According to r2SCAN, an iridium-on-aluminum substitution in zinc-blende aluminium phosphide has an iridium Bader net charge at a total defect charge of +2 of -0.12 e and an iridium Bader net charge at a total defect charge of +1 of -0.12 e.